First-principles data

compound; symmetry; theory; result
Y6NiIn2; Immm, no. 71; r2SCAN meta-GGA; volume 27.9 Å³/atom
LaPtAs; P63/mmc, no. 194; r2SCANh; volume 22.4 Å³/atom
LiNi4O4F; P4/nmm, no. 129; r2SCAN+U; "largest atomic moment 1.67 μB; magnetisation 0.00 T; lead of parallel spins over the best other order -103 meV per magnetic atom"
Sr2Cu3O2(BO3)2; C2/m, no. 12; r2SCAN meta-GGA; volume 13.8 Å³/atom
LiMg(CN2)(N3); P21/m, no. 11; r2SCAN meta-GGA; formation energy -0.46 eV/atom
Ca3AsN; Pnma, no. 62; DFT (PBE); computed least direct gap 0.91 eV
KAu; Cmcm, no. 63; DFT (PBE); "density 5.77 g/cm³; energy above competing phases -21 meV/atom; cohesive energy 2.27 eV/atom"
VRuAs; P4/nmm, no. 129; r2SCAN meta-GGA; net magnetic moment 0.00 μB/atom